compound & symmetry & case & functional & surface energy σ [J/m2] \\
\hline
Ag6Al & I4/mmm & (001) surface, 13.5 Å film & r2SCAN & 0.98 \\